According to hybrid DFT (HSE06), Fe on Si's site in 3C-SiC in F-43m (3C polytype, charge +2, spin 1, about Td symmetry, nucleus: C with 4 Si at 1.88 to 1.90 Å, 4.74 Å from the atom with the most spin, mean of 12 alike) (remark: may be spin-contaminated) has a smallest-magnitude principal component of the carbon-13 HFC tensor of 0.89 MHz, an intermediate-magnitude principal value of the ¹³C hyperfine tensor of 0.98 MHz, a principal ¹³C hyperfine coupling constant of largest magnitude of -1.47 MHz and a core contribution to A$_{iso}$(¹³C) of 1.20 MHz.
At the hybrid DFT (HSE06) level, beryllium at a substitutional site adjacent to oxygen at a substitutional site in cubic C in Fd-3m, cubic (charge -1, spin 1/2, about Cs symmetry, nucleus: C with 4 C at 1.53 to 1.55 Å, 2.33 Å from the atom with the most spin) shows a smallest-magnitude principal component of the carbon-13 HFC tensor of 32.4 MHz, an intermediate-magnitude principal value of the ¹³C hyperfine tensor of 32.9 MHz, a principal ¹³C hyperfine coupling constant of largest magnitude of 44.1 MHz and a core contribution to A$_{iso}$(¹³C) of -3.05 MHz.